Calculated properties

r²SCAN+rVV10 predicts that the (0001) surface of Pt3In [P63/mmc] (11.5 Å film) has a DOS within ~0.2 eV of EF of 0.836 states/eV per atom.
BEEF-vdW gives calcium substituting for lutetium (CaLu) in cubic LiLuPdGe [F-43m] (1-in-8 replacement) (remark: doubtful: it includes the strain energy of another functional's geometry) a substitutional energy of 0.39 eV.
HSE06 predicts that chlorine substituting for selenium (ClSe) in a sheet of MoSSe (1-in-12 replacement) has a calculated largest gap near EF of 1.784 eV and a calculated E_LUMO − E_HOMO of 0.000 eV.
HSE06 gives arsenic substituting for sulfur (AsS) (site 1 of 2) in monoclinic Zn3S2Te [Cc] (1-in-12 replacement) a calculated largest gap near EF of 1.845 eV, a total spin moment per cell of 1 μ_B and a highest spin magnetic moment among all atomic sites of 0.248 μ_B.